LaAuZn (P-6m2) by DFT-r2SCAN -> density of states within about 0.2 eV of the Fermi level 0.736 states/eV per atom, mean Fermi velocity 4.471 10⁵ m/s
Cu2SnTe3 (Imm2), +1.6% biaxial strain in the (001) plane by LAK -> density of states within about 0.2 eV of the Fermi level 0.080 states/eV per atom
NbPd₂Sn (Fm3̄m) by vdW-DF3-opt2 -> density of states within about 0.2 eV of the Fermi level 0.706 states/eV per atom, mean Fermi velocity 3.814 10⁵ m/s
SrPt₂Ag₃ (P6/mmm) by DFT-PBEsol -> density of states within about 0.2 eV of the Fermi level 0.330 states/eV per atom, shear modulus (Hill average) 45.17 GPa, Young's modulus (Hill average) 119.5 GPa, elastic constant C11 154.5 GPa, elastic constant C12 80.76 GPa, elastic constant C13 82.48 GPa
NbPt₂ (Immm), +2% axial strain in the [010] direction by rMS-RPBEl -> density of states within about 0.2 eV of the Fermi level 0.506 states/eV per atom, mean Fermi velocity 6.550 10⁵ m/s, energy relative to the unstrained cell 4.491 meV/atom, uniaxial stress, positive in tension 4.758 GPa
AlB2-type tantalum diboride (P6/mmm), -3% axial strain in the [112̄0] direction by DFT-PBEsol -> density of states within about 0.2 eV of the Fermi level 0.335 states/eV per atom, mean Fermi velocity 8.760 10⁵ m/s, energy relative to the unstrained cell 14.99 meV/atom, uniaxial stress, positive in tension -17.98 GPa
HfTi₃N₄ (Pmmm) by DFT (LDA) -> density of states within about 0.2 eV of the Fermi level 0.367 states/eV per atom
InAl₃N₂As₂ (P3m1) by r²SCAN-L -> density of states within about 0.2 eV of the Fermi level 0.085 states/eV per atom
YbNi₄Cd (F4̄3m), under biaxial strain of -1% in the (111) plane by DFT-r2SCAN -> density of states within about 0.2 eV of the Fermi level 2.658 states/eV per atom, energy relative to the unstrained cell 2.354 meV/atom, mean in-plane stress, positive in tension -2.819 GPa
TaWCu2 (Pm) by DFT (LDA) -> density of states within about 0.2 eV of the Fermi level 0.474 states/eV per atom, mean Fermi velocity 4.384 10⁵ m/s, Drude plasma energy (mean over directions) 4.691 eV, resistivity times mean free path, ρλ (mean over directions) 11.99 10⁻¹⁶ Ω m²
RuCu2 (I4/mmm) by LDA+SOC -> density of states within about 0.2 eV of the Fermi level 0.815 states/eV per atom, mean Fermi velocity 4.126 10⁵ m/s
Ti₂VSn (P4/mmm) by MS-B86bl -> density of states within about 0.2 eV of the Fermi level 0.761 states/eV per atom, mean Fermi velocity 3.146 10⁵ m/s
Sc₂ZnGa (Fm3̄m) by DFT-PBEsol -> density of states within about 0.2 eV of the Fermi level 0.674 states/eV per atom, mean Fermi velocity 3.037 10⁵ m/s, Drude plasma energy (mean over directions) 3.290 eV, resistivity times mean free path, ρλ (mean over directions) 16.65 10⁻¹⁶ Ω m²
NbVN (P4/nmm) by DFT-PBEsol -> density of states within about 0.2 eV of the Fermi level 0.464 states/eV per atom, shear modulus (Hill average) 159.7 GPa, Young's modulus (Hill average) 403.6 GPa, elastic constant C11 508.1 GPa, elastic constant C12 210.8 GPa, elastic constant C13 159.6 GPa
MgScYAl (F4̄3m) by DFT (LDA) -> density of states within about 0.2 eV of the Fermi level 0.614 states/eV per atom, mean Fermi velocity 3.180 10⁵ m/s, shear modulus (Hill average) 41.56 GPa, Young's modulus (Hill average) 103.2 GPa, elastic constant C11 91.12 GPa, elastic constant C12 54.29 GPa
AlB₃N₃As (R3m) by optB88-vdW -> density of states within about 0.2 eV of the Fermi level 0.102 states/eV per atom
InSe (F-43m) by rVV10 -> density of states within about 0.2 eV of the Fermi level 0.612 states/eV per atom, mean Fermi velocity 4.713 10⁵ m/s, energy relative to the R3m structure 203.8 meV/atom
W₃Zn (Pm3̄n) by BEEF-vdW -> density of states within about 0.2 eV of the Fermi level 0.415 states/eV per atom
rhenium diboride (ReB₂) (R3̄m) by DFT-r2SCAN -> density of states within about 0.2 eV of the Fermi level 0.265 states/eV per atom
La₂Ir₂Ag (Immm), lattice parameters set to La₂Ir₂Cu values by TM -> density of states within about 0.2 eV of the Fermi level 0.676 states/eV per atom
fluorite-type PtIn₂, under biaxial strain of +1.2% in the (111) plane by r²SCAN-L -> density of states within about 0.2 eV of the Fermi level 0.392 states/eV per atom, mean Fermi velocity 11.05 10⁵ m/s, energy relative to the unstrained cell 1.835 meV/atom, mean in-plane stress, positive in tension 1.275 GPa
ZrVSn (P4/nmm) by DFT-PBEsol -> density of states within about 0.2 eV of the Fermi level 0.536 states/eV per atom, elastic constant C11 150.1 GPa, elastic constant C12 150.1 GPa, elastic constant C13 100.6 GPa, elastic constant C33 226.7 GPa, elastic constant C44 68.18 GPa
BaRu₂C₂ (I4/mmm), lattice parameters set to BaFe₂C₂ values by DFT-HSE06 -> density of states within about 0.2 eV of the Fermi level 0.458 states/eV per atom
niobium(IV) sulfide (NbS₂) (R3̄m) by r²SCAN+rVV10 -> density of states within about 0.2 eV of the Fermi level 0.614 states/eV per atom, mean Fermi velocity 4.402 10⁵ m/s
CaPd3B (P4mm), +3% shear strain between [001] and [110] by mBEEF -> density of states within about 0.2 eV of the Fermi level 0.385 states/eV per atom, energy relative to the unstrained cell 0.653 meV/atom, shear stress 0.415 GPa
Mn₂FeGe (F4̄3m) by HSE12 -> density of states within about 0.2 eV of the Fermi level 0.364 states/eV per atom, spin polarisation near the Fermi level -54.78 %, largest spin moment on one atom 4.334 μB
VCrO₂ (R3̄m) by DFT-PBEsol (remark: not the ground state) -> density of states within about 0.2 eV of the Fermi level 0.737 states/eV per atom, mean Fermi velocity 2.713 10⁵ m/s, spin polarisation near the Fermi level 10.88 %, largest spin moment on one atom 2.142 μB
Mg2PdH4 (I4/mmm) by DFT (LDA) -> density of states within about 0.2 eV of the Fermi level 0.121 states/eV per atom
CoZn₃ (I4/mmm), lattice parameters set to CoPt₃ values by optB86b-vdW -> density of states within about 0.2 eV of the Fermi level 0.803 states/eV per atom, mean Fermi velocity 3.190 10⁵ m/s, spin polarisation near the Fermi level -46.07 %, largest spin moment on one atom 0.844 μB
Y₃Ru₂In (P4/mmm), under biaxial strain of -2% in the (110) plane by DFT-PBEsol -> density of states within about 0.2 eV of the Fermi level 0.529 states/eV per atom, energy relative to the unstrained cell 7.727 meV/atom, mean in-plane stress, positive in tension -3.097 GPa
LaIr₂GeSi (I4mm) by r²SCAN+rVV10 -> density of states within about 0.2 eV of the Fermi level 0.336 states/eV per atom
NbWMo₄ (Cmm2) by WC -> density of states within about 0.2 eV of the Fermi level 0.511 states/eV per atom